Simulation summary

| compound | symmetry | method | heat of formation [eV atom⁻¹] |
|---|---|---|---|
| SnFe3Ge | #166 | DFT-r2SCAN | 0.0 |
| Co2NiO4 | #74 | r²SCAN+U | -1.2 |
| C4H16B2N2 | P-1 | r²SCAN+rVV10 | -0.2 |
| TcAgBr5 | #15 | r²SCAN+rVV10 | -0.4 |